Simulation summary

trigonal Ti3VAl2C2 (space group P-3m1) / BEEF-vdW / density of electronic states g(E) within roughly 0.4 eV on either side of the Fermi level 0.468 states/eV per atom
Rb4BeP2 (space group R-3m) / HSE / calculated smallest direct gap 1.728 eV